First-principles data

Compound, Case, Theory, Remark, Result
splitting of the SiHF-Si bond by NH2O⁻ at a (100)-type edge atom of a water-solvated ten-atom silicon cage with dangling bonds saturated by hydrogen, "microsolvated by 3 extra waters, 1 mol/L etchant, associative route", ωB97M-V/SMD//B3LYP-D4, "this method missed its lab check; no saddle was found, so a constrained structure stands in for it", electronic energy of TS1 (Si–O bond formation) relative to the isolated reactants -38.6 kJ mol⁻¹
"hexafluoroacetylacetone (enol) adsorbed on fluorinated monoclinic ZrO2(-111), with 18.0 F per nm²", "molecular adsorption, coverage 0.75 nm⁻²", HSE06-D3//r²SCAN+rVV10, "not checked against measurements; the surface is metastable, as it has a lower form; a bond of the surface opens", Ead (negative values indicate attraction to the surface) -1.23 eV